Calculated properties

When covellite copper(II) sulphide (P6₃/mmc) is calculated with r2SCAN meta-GGA (remark: doubtful: it includes the strain energy of another functional's geometry), the formation energy is -0.30 eV/atom. In experiments on it, the formation enthalpy is -53 kJ/mol (hexagonal). We ran DFT-LDA on Mg₂ZnO₃ (P6₃mc) and found that its formation energy is -2.57 eV/atom. We ran DFT-LDA on Ta₂NbN₃ (P-6m2) (remark: doubtful: it includes the strain energy of another functional's geometry) and found that its formation energy is -1.56 eV/atom. When Ag₃Zn₃Sn₂ (Pmm2) is calculated with r2SCAN meta-GGA (remark: doubtful: it includes the strain energy of another functional's geometry), the formation energy is 0.12 eV/atom. We ran optB88-vdW on Mn₃FeSi₄ (R3) (remark: doubtful: it includes the strain energy of another functional's geometry) and found that its formation energy is -0.36 eV/atom. When NbWO4 (Pmn21) is calculated with GGA-PBEsol, the formation energy is -2.26 eV/atom. When Ge₂HfTiO₆ (P4/mmm) is calculated with GGA-PBE, the formation energy is -2.08 eV/atom. When GeBi₂SeTe₃ (Imm2) is calculated with PET-OMat-S (machine-learned potential), the formation energy is -0.11 eV/atom. We ran GGA-PBEsol on TiPdSi₂ (Pmc2₁) (remark: doubtful: it includes the strain energy of another functional's geometry) and found that its formation energy is -0.56 eV/atom. We ran DFT-LDA on Al₄B₂N₃P₃ (P3m1) (remark: doubtful: it includes the strain energy of another functional's geometry) and found that its formation energy is -0.60 eV/atom. We ran MACE-MPA-0 (machine-learned potential) on BaEuTi₂O₆ (I-42m) and found that its formation energy is -3.25 eV/atom. We ran PET-OMAD-S (machine-learned potential) on GaNbCGe (R3m) and found that its formation energy is 0.28 eV/atom. We ran rev-vdW-DF2 on GeSnO₂ (P2₁/m) and found that its formation energy is -1.34 eV/atom. When BaSrHfZrO6 (P4/nmm) is calculated with GGA-PBEsol, the formation energy is -3.43 eV/atom. We ran SevenNet-0 (machine-learned potential) on gamma-Ge3N4 (Fd-3m) and found that its formation energy is -0.01 eV/atom. Experiment gives Ge3N4 (phase not stated) a formation enthalpy of -15.1 kcal/mol (298 K). When Ca2ZrHfO6 (P4mm) is calculated with WC (remark: doubtful: it includes the strain energy of another functional's geometry), the formation energy is -3.29 eV/atom. When Zr₃SnO₈ (Immm) is calculated with r2SCAN+D3(BJ), the formation energy is -3.24 eV/atom. When Sr₃P₄ (Fdd2) is calculated with GGA-PBE, the formation energy is -1.07 eV/atom. When MgO (magnesium monoxide) (R-3m) is calculated with GGA-PBEsol, the formation energy is -2.76 eV/atom. As measured, MgO (NaCl type, Fm-3m) has a formation enthalpy of -601.7 kJ/mol (298 K). We ran GGA-PBEsol on colquiriite lithium calcium aluminium fluoride and found that its formation energy is -3.61 eV/atom. When KAlSTe (Pmm2) is calculated with GGA-PBEsol, the formation energy is -0.83 eV/atom. When Ca₂TiRuO₆ (P4/mmm) is calculated with GGA-PBE, the formation energy is -2.42 eV/atom. We ran PBE+D2 on CuPt-ordered In₂AsSb and found that its formation energy is 0.14 eV/atom. When Ag₂NiSn (P4/nmm) is calculated with GGA-PBE (remark: doubtful: it includes the strain energy of another functional's geometry), the formation energy is 0.00 eV/atom. When InH2Cl (P6/mmm) is calculated with GGA-PBE, the formation energy is 0.12 eV/atom. We ran r2SCAN+D4 on La4B2N5 (C2/m) (remark: doubtful: it includes the strain energy of another functional's geometry) and found that its formation energy is -1.64 eV/atom. We ran revPBE on SiC (P3m1) (remark: doubtful: it includes the strain energy of another functional's geometry) and found that its formation energy is 0.50 eV/atom. When SiC (phase not stated) is measured, the formation enthalpy is -65.3 kJ/mol (298 K, marked uncertain). When SrMnAsBi (I4/mmm) is calculated with GGA-PBE, the formation energy is -0.57 eV/atom. When Ge₃Sn (P-6m2) is calculated with MACE-MPA-0 (machine-learned potential), the formation energy is 0.04 eV/atom. We ran GGA-PBEsol on IrCoAl2 (P4/mmm) and found that its formation energy is -0.76 eV/atom. When rutile germanium(IV) oxide is calculated with LAK, the formation energy is -1.88 eV/atom. In experiments on it, the formation enthalpy is -580.2 kJ/mol (crII, 298.15 K). When ZrNbN₂ (P3m1) is calculated with LAK (remark: doubtful: it includes the strain energy of another functional's geometry), the formation energy is -1.35 eV/atom.